transition-state theory on optB88-vdW//r²SCAN+rVV10 (no better than guessing on published processes) run on bare Ru(0001) versus α-cristobalite SiO2(101) with 4.9 single silanols per nm², initial uptake of tricarbonyl(trimethylenemethane)ruthenium with no inhibitor, p_precursor = 10 Pa (remark: r2SCAN+rVV10 missed its lab check on sticking probabilities; first steps on ideal surfaces, not a film's selectivity; this approach missed its lab check on selectivity; uptake on Ru(0001) may be too high; uptake on hydroxylated cristobalite may be too low) finished: decadic logarithm of the precursor uptake rate on Ru(0001) divided by that on OH-terminated cristobalite SiO2 at 150 °C = 10.2